IrAl (Pm-3m), randomly placed interstitial N atoms, 11.8 per 100 lattice sites, begun on the site that a DFT search chose | DFT-PBEsol (remark: the interstitials may not be on their most stable site; many interstitials left their starting site; not fully relaxed) | shortest distance from N to the nearest N: 2.48 Å | shortest distance from N to the nearest Al: 1.81 Å | shortest distance from N to the nearest Ir: 1.95 Å | shortest distance from Al to the nearest Al: 2.69 Å | shortest distance from Al to the nearest Ir: 2.38 Å | shortest distance from Ir to the nearest Ir: 2.62 Å
Ti72Al18N10 with an amorphous structure, melted and then quenched | DFT-PBEsol (remark: one sample is partly crystalline; a learned potential made the glass) | shortest distance from N to the nearest N: 2.58 Å | shortest distance from N to the nearest Al: 1.96 Å | shortest distance from N to the nearest Ti: 1.96 Å | shortest distance from Al to the nearest Al: 2.47 Å | shortest distance from Al to the nearest Ti: 2.52 Å | shortest distance from Ti to the nearest Ti: 2.34 Å